DFT results

r2SCAN meta-GGA gives tetragonal B₂RuTi₂ (#127) an imaginary part of the dielectric constant due to interband transitions at 3 eV of 23 and an imaginary part of the dielectric constant due to interband transitions at 5 eV of 12.